When c-Ge (Fd-3m) at a substitutional Te doping level of 2.0×10²⁰ cm⁻³ (atomic fraction 0.463%) (periodic dopants in the neutral charge state, undoped r2SCAN lattice vectors, spin-orbit effects omitted, bottom of the conduction band taken at L) is calculated with r2SCAN (remark: not checked against measurements; its carriers are neither clearly free nor bound), the share of the conduction band edge on Te is 1.4 % and the spin splitting of the conduction band edge (minority minus majority) is 0.004 eV.